| formula | system | method | remark | result |
|---|---|---|---|---|
| interstitial H in amorphous In-Hf-Zn oxide (In:Hf:Zn = 3:1:2) | mean over samples | HSE06 (relaxed in HSE06) | a learned potential made the glass; not checked against measurements; the RPA puts such levels lower in energy; some of its traps are shallow in r2SCAN, and may ionise in a larger cell | defect level +1/-1 below E_C (positive = below the CBM), with each charge state at its minimum-energy site -0.27 eV |
| substitutional fluorine impurity (F_O) in amorphous InGaZnO4 prepared by melt quenching at 270 K/ps | O site originally coordinated by Ga (1.80 Å) and two In (2.16 and 2.17 Å) | HISS | a learned potential made the glass; not checked against measurements; one site in one model; one of its charges may have a lower form; includes a lasting rearrangement of the glass | E_CBM - E(+/-) -0.21 eV |
| amorphous gallium zinc oxide (2:1 Ga:Zn) with one O replaced by F | on a threefold-coordinated O site with Ga (1.84, 1.88 Å) and Zn (1.96 Å) neighbors in the pristine host | HISS | a learned potential made the glass; not checked against measurements; one site in one model; one of its charges may have a lower form; includes a lasting rearrangement of the glass | E_CBM - E(+/-) -0.27 eV |
| interstitial O in amorphous In-Ga-Zn oxide (In:Ga:Zn = 1:2:1) | at a site where it rests at charge 0 as a peroxide ion, with O bonded to In at 2.11 Å, In at 2.21 Å, and O bonded to Zn at 2.03 Å, Zn at 2.21 Å, In at 2.25 Å | HSE06 (relaxed in HSE06) | a learned potential made the glass; not checked against measurements, and a related check on crystals missed; the RPA puts such levels lower in energy; one site in one model | E_CBM - E(0/2-) 0.80 eV |